First-principles data

Al0.83Sc0.17N:Lu (2.08 cat%), layered hexagonal structure with the layers fixed flat, stress-free, one quasi-random Al39Sc8LuN48 cell by LDA (remark: not checked against measurements) => a lattice parameter 3.357 angstrom, cell parameter c 4.181 angstrom
amorphous SiO2 between Ru(0001) electrodes with 1.1 more O per nm², Si atom (bonded to 3 O at 1.60 to 1.62 Å and 1 F at 1.61 Å; bonded to the added F; 2.9 Å into the amorphous SiO2 from the electrode's outer plane) at F on O's site (2.4 Å into the amorphous SiO2 from the electrode's outer plane) in a stack by PBEsol ΔSCF on r²SCAN geometries (remark: atoms' shifts narrowly missed their lab check; one small model of the interface; the oxide's binding energies are probably too high) => Si 2p binding energy relative to the Fermi level, calibrated to one measured line 103.02 eV